[r2SCAN-D4//ωB97X-D3(BJ)] the gas-phase dissociative ionization e⁻ + Ta(CH2SiMe3)Cl4 → TaCl4 + CH2SiMe3⁺ (rearranged) + 2 e⁻ (remark: not checked against measurements): 0 K thermochemical limit for the reaction = 9.06 eV
[PBEsol on r2SCAN geometries] TiSi2 in Cmcm, orthorhombic, Bi dopant on a Ti site (BiTi) (remark: not checked against measurements): Bi impurity formation energy, referenced to bulk Bi and bulk Ti = 7.19 eV
[hybrid DFT (HSE06)] HfO2/SiO2 bilayer on (001) silicon, O atom (bonded to 2 Si at 1.60 to 1.75 Å with an angle of 160°; 3.3 Å from the defect's centre; 0.1 Å into the Si from the Si/SiO2 interface at the channel's upper face) at interstitial H (charge -1; 0.9 Å into the Si from the Si/SiO2 interface at the channel's upper face) in a stack (remark: one small model of the interface): ground-state IAO charge of O = -0.93 e
[r2SCAN+rVV10 + harmonic transition-state theory on rescaled rev-vdW-DF2 geometries and vibrations] inward migration of phosphorus at the stepped (10-15) surface of ruthenium, areal density 1.0 P nm⁻², inward hop from the lowest-energy on-surface site to the lowest-energy site between 2.15 and 4.3 Å deep (remark: not checked against measurements; a lower route may have been missed): common logarithm of the first-order rate constant (s⁻¹) at 200 °C = -57.4, common logarithm of the first-order rate constant (s⁻¹) at 300 °C = -45.3, common logarithm of the first-order rate constant (s⁻¹) at 400 °C = -36.7
[r2SCAN+rVV10] hydroxylated (-111) surface of monoclinic HfO2, bearing 2.3 terminal and 2.3 bridging OH groups per square nanometre, reaction O-H* + InMe3 → O-InMe2* + CH4 (first ligand exchange), 1.31 nm² slab cell: formed In-O bond length in the final state (FS) = 2.17 Å
[DD-r2SCAN] diamond cubic Si in Fd-3m, Sb on Si's site next to Te on Si's site, in its lowest form at each charge: donor level (0/+1) above Ev = 0.96 eV, pressure coefficient of ε(+1/0) − EV = -11 meV/GPa, pressure coefficient of EC − ε(+1/0) = -6 meV/GPa
[DFT (r2SCAN)] tetragonal (P42/nmc) ZrO2 with Y on 6.25% of the cation sites and Cl on 3.12% of the anion sites, stress-free, one quasi-random Zr30Y2O62Cl2 cell (remark: the same calculation in r2SCAN+rVV10 missed its lab check; the tetragonal cell is distorted, and is tetragonal only on average; linear only in small fields): ⟨ε^S⟩, static relative permittivity = 43.5, lowest principal static κ at fixed strain = 19.4, intermediate principal low-frequency dielectric constant at constant strain, ionic plus electronic = 43.2, largest eigenvalue of the static dielectric tensor at fixed strain = 67.9
[optB88-vdW//rev-vdW-DF2] BH3* decomposition to BH2* and H* on the (111) face of rhodium carrying 1.9 acetylacetonate groups per square nanometer, 1.57 nm² cell, acac: acetylacetonate (remark: the same calculation in rev-vdW-DF2 missed its lab check on clean surfaces' barriers; the clean surface's cell may differ in width): transition-state energy relative to that on the clean surface, both referenced to the gas phase = 0.11 eV
[rev-vdW-DF2] CH3N(CH2)CH2CH2N(CH3)CH3 adsorbed on Al/Co-terminated CoAl(110) precovered with 4.4 AlCl per nm², 0.91 nm² cell: C-C bond length of the adsorbed species = 1.53 Å
[ωB97M-V/SMD//B3LYP-D4 with no outer waters] dication [ScBr(H2O)5]²⁺ in water, six-coordinate octahedral, total spin 0: Sc IAO atomic charge = 1.36 e, IAO charge q(Br) of the ligand atom = -0.47 e, ⟨q_IAO⟩ of the H₂O ligands = 0.22 e, IAO charge on the most positive H = 0.453 e
[PBEsol with a finer k-mesh on r2SCAN+rVV10 geometries] shorted capacitor of wurtzite AlN (0001) on Pt(111) and under Ti-ended TiN(111), 8 cation planes thick, fcc Pt and rock-salt TiN strained to fit the film, abrupt single-domain model (remark: not checked against measurements; an electrode reconstructed): energy of the up-polarized state relative to the down-polarized state = 3.21 J/m^2
[r2SCAN ΔSCF on r2SCAN+rVV10 geometries] chlorinated rutile TiO2(110), with 2.6 terminal Cl and 2.6 bridging Cl per nm², S atom (bonded to H and C, and to Ti of the surface; donating an H bond to O) of intact adsorbed EtSH, surface concentration Γ = 0.87 nm⁻² (remark: its lab check passed, but had no case like this): S 2p3/2 binding energy (referenced to the vacuum level of the adsorbate-free surface, calibrated to one measured line) = 169.38 eV
[r2SCAN with semicore states] a-In–Ga–Zn–O with cation ratio In:Ga:Zn = 3:2:1, O atom (bonded to 2 In, 1 Ga and 1 Zn at 1.96 to 2.34 Å), defect-free, melt-quenched sample 6 (remark: such values missed their lab check; a learned potential made the glass; the sign means little, as η is near 1): ¹⁷O C_Q = 2.48 MHz
[transition-state theory with Eckart tunneling on PBE0-D3(BJ)//ωB97X-D3(BJ)] gas-phase protolysis Si(CH3)(N(CH3)2)(OCH3)2 + CH3OH → Si(N(CH3)2)(OCH3)3 + CH4 (remark: the same calculation in ωB97M-V missed its lab check on rates): log₁₀[k∞(100 °C)/(cm³ molec⁻¹ s⁻¹)] = -38.2, log₁₀[k∞(200 °C)/(cm³ molec⁻¹ s⁻¹)] = -33.6, log₁₀[k∞(300 °C)/(cm³ molec⁻¹ s⁻¹)] = -30.5, log₁₀[k∞(400 °C)/(cm³ molec⁻¹ s⁻¹)] = -28.3
[r2SCAN+rVV10] (Zn, Ti) co-doped layered hexagonal Al0.75Sc0.25N with 8.33% Zn and 8.33% Ti on the cation sites, layers held flat, σ = 0, single SQS configuration, Al28Sc12Ti4Zn4N48: mean atomic charge of Al from Bader analysis = 2.51 e, mean atomic charge of Ti from Bader analysis = 2.06 e, mean atomic charge of Sc from Bader analysis = 1.88 e, mean atomic charge of Zn from Bader analysis = 1.13 e, mean atomic charge of N from Bader analysis = -2.20 e
[r2SCAN+rVV10 on rev-vdW-DF2 geometries] adsorbate-free wurtzite-structure ZnO(10-10), ordered monolayer of the phosphonic acid C10H6F17O3P (R-PO(OH)2 → RPO3H* + H*, R = 1H,1H,2H,2H-perfluorodecyl, H* on a surface anion), coverage 1.99 molecules nm⁻², 1 per surface cell (remark: this kind of calculation missed its lab check; such changes were mostly too negative): ΔWF upon coating (vacuum-level offset, band bending not included) = 0.53 eV
[transition-state theory with Eckart tunneling on ωB97M-V//ωB97X-D3(BJ)] silyl-transfer reaction Co(CH2CHCH2)(CO)3 + SiHCl3 → Co(SiCl3)(CO)3 + CH3CHCH2 in the gas phase (remark: not checked against measurements; part of the path wasn't followed, so the barrier may be higher): log₁₀[k∞(100 °C)/(cm³ molec⁻¹ s⁻¹)] = -24.4, log₁₀[k∞(200 °C)/(cm³ molec⁻¹ s⁻¹)] = -22.5, log₁₀[k∞(300 °C)/(cm³ molec⁻¹ s⁻¹)] = -21.1, log₁₀[k∞(400 °C)/(cm³ molec⁻¹ s⁻¹)] = -20.2
[rev-vdW-DF2] Ta(CH3)3Cl2* → Ta(CH3)3Cl* + Cl* on the Si-terminated TaSi2(10-12) surface with 3.9 N(CH3)2/nm² preadsorbed, simulation cell of 1.53 nm² in the surface plane (remark: this method missed its lab check on clean surfaces' barriers): barrier height from the adsorbed reactant to the transition state = 1.36 eV, energy of the activated complex relative to the reactant in the gas phase = 0.88 eV
[DD-r2SCAN] 4H-SiC in P63mc, Si on C's site next to interstitial H, on the hexagonal site of C, net spin 0 μB at charge +1 and 1 μB at charge 0, in a metastable form at charge +1 (remark: one charge is never the lowest (negative U); such values missed their lab check): Franck–Condon energy EFC in final charge state +1, from the ground-state geometry of initial charge state 0 = 0.94 eV
[hybrid DFT (HSE06)] interstitial O near the Al2O3/GaN(0001) interface, 5.4 Å into the GaN from interface 2, the N face, (000-1), of GaN against Al2O3, bonded to 4 Ga at charge +2, bonded to 2 Ga + 1 N at charge 0 (remark: one site in one model; includes a wider rearrangement of the stack; the defect moves or rebonds away from this site; this method missed its lab check; includes rebonding): trap energy ET − Ev in GaN band-edge reference, vertical transition +1 → 0 = 2.80 eV, E(q = 0, geometry of q = +1) − E(q = 0, relaxed geometry) = 1.14 eV, trap energy ET − Ev in GaN band-edge reference, vertical transition 0 → +1 = -0.18 eV, E(q = +1, geometry of q = 0) − E(q = +1, relaxed geometry) = 1.85 eV, mass-weighted displacement ΔQ between charge states +1 and 0 = 11.2 amu^½ Å
[DFT (r2SCAN)] amorphous In-Ga-Zn oxide (In:Ga:Zn = 2:1:3), O atom (bonded to 1 In, 1 Ga and 2 Zn; 2.76 Å from the defect) at an O vacancy holding one H (charge -1; as H on metal; the missing O was bonded to 2 In and 1 Ga; nearest metals Ga at 2.0 Å, In at 2.4 Å, In at 2.4 Å, Zn at 3.1 Å and Ga at 3.1 Å) (remark: such values missed their lab check; a learned potential made the glass; it may ionize in a larger cell; metals trap two of the electrons, and in HSE06 such forms are almost never as stable as charge +1; includes a lasting rearrangement of the glass; the sign means little, as η is near 1): ¹⁷O C_Q = -3.89 MHz, electric field gradient asymmetry parameter = 0.96
[r2SCAN+rVV10] Ge(111) with every top Ge atom bearing a single F, etch step (*Ge)2GeF2 + Cl2(g) → (*Ge)GeClF2 + *GeCl (Cl2 breaking the Ge-Ge back bond; once the site has reacted with 1 F2), lateral cell area of 1.25 nm² (remark: an adsorbed atom starts beneath the surface; other bonds change too): length of the new Ge-Cl bond in the product (shorter of two) = 2.11 Å, length of the new Ge-Cl bond in the product (longer of two) = 2.22 Å
[rev-vdW-DF2//r2SCAN+rVV10] GaAs(110) (clean surface), etch step (*AsH)(*F)GaF2 → the surface without it + GaF3(g) (GaF3 leaving; once the site has reacted with 3 HF), periodic slab with a lateral area of 1.35 nm² (remark: not checked against measurements; it's only for a move to another site; the saddle may be that of another motion): Ea = 0.54 eV, activation energy of the reverse reaction starting from the adsorbed products = 0.52 eV, overall energy barrier (largest increase from any state to a subsequent one, including desorption) = 1.68 eV
[r2SCAN+rVV10] CaF2(111), ligand transfer F* + AlCl(CH3)2 → CH3* + AlFCl(CH3), which hands CH3 to a top Ca atom (originally bonded to 7 F), lateral cell area of 1.52 nm² (remark: not checked against measurements): pre-reaction adsorption energy, negative for a bound state = -1.84 eV, ΔE_rxn (separated reactants → separated products) = 1.20 eV